Calculated properties

Within r²SCAN, SrMgHfPt2 [F222] is found to have a density of states within about 0.4 eV of the Fermi level of 0.609 states/eV per atom and a highest zone-centre vibration of the computed cell of 301.6 cm⁻¹.

Ge9C5 [R3m] was studied in PBEsol, where its density of states within about 0.4 eV of the Fermi level equals 0.184 states/eV per atom.